DFT results

Crystal; Symmetry; Method; Remark; Result
Rb3GaCl6; Cmc21; r2SCAN+rVV10; -; theoretical smallest direct band-gap energy Eg,dir 3.95 eV
CeSrGe2O7; C2; r2SCAN shifted to the HSE06 gap; -; "long-wavelength index of refraction 1.82; clamped-ion dielectric permittivity ε(∞) 3.33; index of refraction n for 589 nm light 1.87; long-wavelength Δn 0.040; Δn at 589 nm 0.043; Abbe number 26"
Ag5Hf; C2/m; r2SCAN; -; "stiffness matrix element C44 60.2 GPa; stiffness matrix element C55 30.1 GPa; stiffness matrix element C66 68.1 GPa; stiffness matrix element C15 0.5 GPa; stiffness matrix element C25 -6.5 GPa; stiffness matrix element C35 7.4 GPa"
C4H14Br2N2NiO6; P21/c; r2SCAN+U+rVV10; -; "energy above hull (E_hull) 84 meV/atom; theoretical density 2.41 g/cm^3"
C14 Mg2Y; P63/mmc; r2SCAN; -; g(EF) 0.90 per eV per atom
KCs2BP2; C2/m; r2SCAN+rVV10; -; "mh* along b 5.5 m₀; effective hole mass along a direction 12° from the a axis 10 m₀; hole effective mass at 12 degrees from the direction perpendicular to the ab plane 21 m₀"
Y2ScZrSb4; P2/m; r2SCAN+rVV10; -; "color coordinate L* 72; a* value -1; CIELAB b* 3; C* 4"
Al5Ni3; C2/c; r2SCAN; -; g(EF) 0.22 per eV per atom
AlCo4La; Cmmm; r2SCAN; -; "Al 3p electron count per atom (filled states) 2.5; Al 3p-band center vs. EF (occupied states) -3.01 eV"
PaCeSr2N4; P2/m; r2SCAN; -; "magnitude of ms(Ce) with SOC 0.64 Bohr magnetons; total spin moment (SOC included) 0.85 μB per formula unit"
Er2Mn2O7; Fd-3m; r2SCAN+U; -; "avg. Bader vol. (Er) 12.0 Å^3; avg. Bader vol. (Mn) 6.8 Å^3; avg. Bader vol. (O) 11.7 Å^3"
NpNaF4; I41/amd; r2SCAN shifted to the HSE06 gap; -; "long-wavelength index of refraction 1.55; clamped-ion dielectric permittivity ε(∞) 2.40; index of refraction n for 589 nm light 1.57; long-wavelength Δn 0.039; Δn at 589 nm 0.048; Abbe number 42"
U3NiNa4N8; C2/m; HSE06; -; theoretical E_gap 2.2 eV
ZnSc3C2; P63/mmc; r2SCAN; metallic, and in good metals electrons carry most of the heat; "Pugh's ductility index (B/G) 4.81; speed of sound (longitudinal) 5.15 km s⁻¹; vt 2.08 km s⁻¹; Debye sound velocity vD 2.35 km s⁻¹; TD 279 K; minimum phonon thermal conductivity 0.82 W m⁻¹ K⁻¹"
MnTlFrCl4; P21/m; r2SCAN with spin–orbit coupling; -; "magnetic anisotropy constant K 0.014 MJ/m³; magnetic anisotropy energy (MAE) 0.019 meV per magnetic atom"
ZrSe2; I4/m; r2SCAN+rVV10; -; minimum zirconium–selenium bond distance d_min 2.64 Å
HgSrK2Cl6; R3; r2SCAN+rVV10; -; ΔE(VB1–VB2) 0.00 eV
Cd2CP2O6Cl2·5H2O; P-1; r2SCAN+rVV10; -; "elastic shear modulus 14.8 GPa; Young's modulus of elasticity 38.0 GPa; Poisson's coefficient ν 0.28; theoretical density 3.03 g/cm^3; B 27.9 GPa; universal anisotropy 1.4"
Mg2SeS; P-4m2; HSE06; -; "theoretical smallest direct band-gap energy Eg,dir 3.83 eV; theoretical SOC-corrected band gap 3.74 eV"
HgK2GeTe4; I-42m; HSE06; -; theoretical E_gap 0.9 eV
Zn2YLaGe2; P63/mmc; r2SCAN; -; "color coordinate L* 76; a* value 4; CIELAB b* 4; C* 6"
Mg2Ba2GeSi; P4mm; r2SCAN; -; E_f -0.6 eV atom⁻¹
Ag4Ca5; C2/m; r2SCAN; -; atomic volume 29 Å^3/atom
VCdCs2Br6; Fm-3m; r2SCAN+U+rVV10; -; energy offset ΔE to the next same-spin valence band 0.03 eV
NbNiSi; Pnma; r2SCAN; -; "volume-normalised absorption cross-section of a small spherical particle in water over 400–700 nm 12 μm²/μm³; volume-normalised absorption cross-section of a small spherical particle in water over 700–1350 nm 4.3 μm²/μm³"
Hf6N5; C2/m; r2SCAN; -; "stiffness matrix element C11 426 GPa; stiffness matrix element C12 152 GPa; stiffness matrix element C13 171 GPa; stiffness matrix element C22 426 GPa; stiffness matrix element C23 170 GPa; stiffness matrix element C33 413 GPa"
Sr2CeRhO6; P21/c; r2SCAN; -; atomic volume 14 Å^3/atom
Sn2GaCa; P4/mmm; r2SCAN; -; "Sn 5p electron count per atom (filled states) 2.7; Sn 5p-band center vs. EF (occupied states) -2.81 eV"
Sn3Ga4AgBa2; P-4m2; r2SCAN; -; "free-carrier plasma energy without interband screening 3.55 eV; smallest principal value of unscreened ħω_p 1.54 eV; lowest plasmon excitation energy 11.58 eV; plasmonic FOM (−Re ε/Im ε) at 633 nm 0.02; solar absorptance of an opaque sample 39 %; visible light transmittance of a 10 nm film 21 %"
YbCs2BrCl3; I4mm; r2SCAN+rVV10; -; "electron effective mass for density of states calculations 0.40 m₀; effective conduction band density of states (300 K) 6.3e+18 per cm³; gap to the next-higher conduction band 0.34 eV; effective hole mass for density of states calculations 42 m₀; NV (300 K) 6.9e+21 per cm³; ΔE(VB1–VB2) 0.00 eV"
TaNaO2; P63/mmc; r2SCAN; -; "in-plane (ab) hole effective mass 0.63 m₀; effective mass of holes in the c direction 0.99 m₀"
EuSc2Se4; Pnma; r2SCAN; -; "avg. Bader vol. (Eu) 20.2 Å^3; avg. Bader vol. (Sc) 10.8 Å^3; avg. Bader vol. (Se) 32.1 Å^3"